A surface Ir atom (bonded to 9 Ir, and to N of the adsorbate; 0.1 Å above the adsorbate-free surface's top heavy atom; one of 3 alike) beside intact adsorbed NH on clean Ir(111) surface (at a coverage of 0.98/nm²) was studied in RPBE ΔSCF on r2SCAN+rVV10 geometries, where its Ir 4f7/2 core-level binding energy (CLBE, Fermi-level reference, aligned to one measured peak) equals 60.60 eV and its Ir 4f7/2 core-level shift with respect to the substrate line equals -0.21 eV.